| Crystal | Symmetry | Method | Remark | Formation energy [eV per atom] |
|---|---|---|---|---|
| YNiLiSi2 | I-4m2 | MACE-MPA-0 (machine-learned potential) | - | -0.7 |
| Al3B2As5 | R3m | SevenNet-l3i5 (machine-learned potential) | - | -0.1 |
| C4Hf3Nb | P4/mmm | SCAN | - | -1.0 |
| Al2Ga4P5Sb | P3m1 | HSE06 | - | -0.5 |
| BiLi2ScTe4 | P2/m | HSE06 | - | -1.0 |
| PdPtSi2 | Pmn2_1 | SevenNet-l3i5 (machine-learned potential) | - | -0.6 |
| Hf3InTi | Imm2 | LDA | doubtful: it includes the strain energy of another functional's geometry | -0.1 |
| MgTi2Pt3 | P4/mmm | SOGGA | - | -0.9 |
| RbCdInI6 | P312 | r²SCAN+D3(BJ)-ATM | - | -1.1 |
| OsPt5 | Cmmm | AM05 | - | 0.1 |
| BaLi2Se2 | I4/mmm | PET-OMAD-S (machine-learned potential) | - | -1.6 |
| C3HfTi2 | P3m1 | HSE06 | - | -0.7 |
| NiPd2Sc3 | P4/mmm | LDA | doubtful: it includes the strain energy of another functional's geometry | -0.8 |
| SSe5Sn2Zr | P3m1 | mBEEF | doubtful: it includes the strain energy of another functional's geometry | -0.7 |
| AsMg2Pd3 | R-3m | PBEsol | - | -0.6 |
| HfPt2S6 | C2/m | HSE06+D3(BJ) | - | -0.9 |
| CsCd2GaSe4 | I-42m | TM | - | -0.7 |
| Ta2CAs | R3m | TPSS | - | -0.6 |
| MoNbSeTe3 | P3m1 | vdW-DF-C09 | - | -0.5 |
| Hg2Zn2Se3Te | C2 | HSE06 | - | -0.5 |
| W3Mo2C5 | P-6m2 | PBEsol | - | -0.2 |
| MgPb2Sn3Te6 | C2/m | BEEF-vdW | doubtful: it includes the strain energy of another functional's geometry | -0.4 |
| HfS6Zr2 | C2/m | r²SCAN+D3(BJ)-ATM | doubtful: it includes the strain energy of another functional's geometry | -1.8 |
| Mo4SSe5Te2 | P1 | rVV10 | - | -0.5 |